Computed values

Q: What does r2SCAN+rVV10 give for Fm-3m Pt(111) on I41/amd ThSiO4(100) (remark: this method failed a lab check: work of separation)?
A: The ideal work of separation is 1.24 J/m^2.

Q: What does r2SCAN+rVV10 with HSE06 band edges give for Fm-3m Cu(111) on Pbam Ca2SnO4(010) (remark: this method failed a lab check: a barrier's change between two metals on one substrate)?
A: The ΦBn is 1.77 eV and the ΦBp is 2.71 eV.

Task: estimate the r2SCAN+rVV10 result for a WC-type ZrTe(11-20)/tetragonal MgF2(110) stack (remark: this method failed a lab check: work of separation).
Answer: ideal work of separation 0.944 J/m^2

Q: What does r2SCAN give for calcite-type GaBO3?
A: The E_f is -2.34 eV/atom.